DFT results

compound & system & functional & remark & result \\
\hline
perovskite-type SrTiO3 in which barium replaces 3 of the strontium atoms in 4 formula units & lowest arrangement found, (110) film at 0% biaxial strain, space group Pm & r2SCAN+rVV10 & not checked against measurements; for one orientation of the dopants & largest O displacement magnitude u_max from ideal positions 0.05 angstrom \\
the aqueous oxidation of the Si-Sn bond of SiF3-SnH3 (a cluster model of SiGeSn) by HO2⁻ & 3 further explicit waters, etchant at 1 mol/L, multistep oxidation & ωB97M-V/SMD//B3LYP-D4 & this method missed its lab check & relative Gibbs energy of adduct IM7 at 25 °C (separated reactants = 0) -58.6 kJ/mol; Gibbs energy of the eighth transition state relative to the separated reactants (Sn-O forms, Si-Sn breaks and O-O breaks, 25 °C) -16.5 kJ/mol; Gibbs free energy of the product complex relative to the separated reactants at 25 °C -526.4 kJ/mol \\
amorphous oxide with a metal composition of In:Ga:Zn = 1:2:1 & O atom (bonded to 2 In and 1 Ga; 3.90 Å from the defect) at interstitial H (charge -1; as a hydroxyl; nearest metals Ga at 2.3 Å, Zn at 2.3 Å, In at 2.6 Å, Ga at 2.8 Å and Ga at 3.0 Å) & r²SCAN & not checked against measurements; a learned potential made the glass; it may ionize in a larger cell; metals trap two of the electrons, and in HSE06 such forms are almost never as stable as charge +1; without the cell's charged background, about 0.2 eV higher per unit of positive charge; with the core hole its sign may differ & initial-state O 1s binding energy relative to the average for oxygen in the defect-free film 0.11 eV; initial-state chemical shift of the O 1s XPS binding energy from the same atom's defect-free value 0.23 eV \\
the gas-phase dissociation Sn(O2CH) → Sn + O2CH & - & r2SCAN-D4//ωB97X-D3(BJ) & not checked against measurements; an atom's spin-orbit lowering may be too small & BDE(0 K) 3.94 eV \\
amine-functionalized monoclinic HfO2(001) bearing 3.8 bridging NH2 and 3.8 bridging OH groups per square nanometer & O atom (in ClMoO2; bonded to Mo, and to Hf of the surface) of the adsorbed product of the step N-H* + MoO2Cl2 → N-MoO2Cl* + HCl, coverage 0.95 per nm² & r2SCAN on r2SCAN+rVV10 geometries & the surface is metastable, as it has a lower form; the product may have lower forms & ground-state Bader charge of O -1.00 e; Q_Bader of O (final state, incl. core-hole charge) -0.67 e; number of electrons gained by the adsorbate on core-hole formation from Bader analysis, which overestimates the charge transfer 0.40 \\
bare, unpassivated (-111) surface of the monoclinic polymorph of ZrO2 & Cl atom (in Cl3Hf; bonded to Hf) of the adsorbed product of the step HfCl4 → HfCl3* + Cl*, coverage 0.75 per nm² & PBEsol ΔSCF on r2SCAN+rVV10 geometries & its lab check passed, but had no case like this; the product may have lower forms & Cl 2p3/2 core ionization energy (relative to the vacuum level of the surface with no adsorbate, calibrated using one experimental peak) 204.41 eV \\
bare Co(0001) substrate & ordered monolayer of the thiol C8H18S (R-SH → RS* + ½ H2, R = octyl), 3.81 molecules per nm², 1 per cell & rev-vdW-DF2 & not checked against measurements; uncertain by about 0.2 μB & change in spin moment of the ferromagnetic slab upon adsorption -0.6 μB per molecule \\
first transition state in the aqueous cleavage of the B-N bond of B(NH2)(OH)-NHB(NH2)2 (a cluster model of boron nitride) by F⁻ & 3 further explicit waters, etchant at 1 mol/L, associative path; at this point: B-F forms & ωB97M-V/SMD//B3LYP-D4 & - & Wiberg bond index of the B–N bond to the leaving group 0.94; q_IAO(central B) 0.81 e; IAO atomic charge on the departing N atom -0.85 e; Wiberg bond order (WBO) of the forming boron–fluorine bond 0.31 \\